compound; case; functional; remark; electric quadrupole coupling constant C_Q of the O-17 nucleus [MHz]; electric field gradient asymmetry parameter
non-crystalline InGaZnO4 formed by cooling at 3 kelvin per picosecond; O atom (bonded to 2 In and 1 Ga at 1.85 to 2.17 Å), no defects, quench #2; DFT-r2SCAN; "such values missed their lab check; a learned potential made the glass"; 4.17; 0.34